The reaction O-H* + Ti(NMe2)4 → O-Ti(NMe2)3* + HNMe2 (Ti(NMe2)4 = tetrakis(dimethylamido)titanium) at a full inhibitor layer of bis(dimethylamino)dimethylsilane (bound by SiMe2(NMe2)2 + H* → SiC4H12N* + C2H7N; 2.0 per nm²) on amorphous TiO2 with 4.1 OH per nm² (1.46 nm² cell) was studied in r2SCAN+rVV10 (remark: one patch of a glass that a learned potential made), where its reacting H-N distance at the transition state equals 1.03 Å, its reacting Ti-O distance at the transition state equals 2.74 Å, its reacting O-H distance at the transition state equals 2.06 Å and its reacting Ti-N distance at the transition state equals 2.25 Å.

Within ωB97M-V//ωB97X-D3(BJ), the gas-phase dissociation TiF(NMe2)⁻ → Ti(NMe2)⁻ + F (remark: not checked against measurements) is found to have an energy of dissociation at 0 K of 6.38 eV.

A W atom (bonded to O and 4 Cl, and to Si and Ni of the surface) of intact adsorbed WOCl4 on bare NiSi (010) substrate (Pnma axes, b < a, c) (at a coverage of 0.89/nm²) was studied in PBEsol ΔSCF on r2SCAN+rVV10 geometries (remark: not checked against measurements; the thin slab distorts; the surface is metastable, as it has a lower form; at best metastable, as a reacted form is lower; less sure for a transition metal in a compound), where its work-function-corrected W 4f7/2 binding-energy shift (φ of the adsorbate-free surface added) relative to W coordinated by O and 4 Cl in the free WOCl4 molecule equals -5.14 eV.

Within r2SCAN-D4//PBE0-D3(BJ), the gas-phase reaction Zn(C2H5)(acac) → Zn(C2H5)(CH3) + CH3C(O)CHCO (acac: acetylacetonate) (remark: the same calculation in ωB97M-V missed its lab check on main-group barriers; the saddle lies below the separated products; a bond opens before this saddle, over an unknown barrier) is found to have an activation enthalpy at 298 K (one step) of 222.4 kJ mol⁻¹.

Within ωB97M-V//ωB97X-D3(BJ), the gas-phase dissociative electron attachment e⁻ + As(NH2) → As + NH2⁻ (remark: not checked against measurements; a ground state's spin is unsure) is found to have a thermodynamic threshold energy at 0 K of 1.97 eV.

the Si-for-C substitution in the near-interface region of the SiO2/4H-SiC(11-20) stack (3.7 Å into the 4H-SiC from interface 2, at a site bonded to 4 Si, Fermi level at the VBM of 4H-SiC, against Si and graphite) was studied in r2SCAN (remark: one site in one model; includes a wider rearrangement of the stack; not converged with the cell's size; not checked against measurements), where its formation energy for a defect charge of +1 equals 3.35 eV.

the reaction CH3C(CH)N* → CH3CN* + CH* on W(110) was studied in rev-vdW-DF2, where its C···C distance in the TS, breaking bond equals 1.91 Å, its imaginary frequency of the transition state (magnitude, rigid slab) equals 394 cm⁻¹, its Q_ads^TS (Bader, net) equals -1.95 e and its ΔZPE‡ (forward) equals -0.10 eV.

the gas-phase formation of WO(CH3O)F3 and HF from WOF4 and CH3OH by protonolysis was studied in transition-state theory with Eckart tunneling on CCSD(T)//ωB97X-D3(BJ) (remark: the same calculation in ωB97M-V missed its lab check on rates; its basis overbinds saddles with such heavy atoms, so the barrier is probably too low), where its log10 k_HPL at 100 °C (k in cm³/molecule/s) equals -13.6, its log10 k_HPL at 200 °C (k in cm³/molecule/s) equals -13.7, its log10 k_HPL at 300 °C (k in cm³/molecule/s) equals -13.7 and its log10 k_HPL at 400 °C (k in cm³/molecule/s) equals -13.7.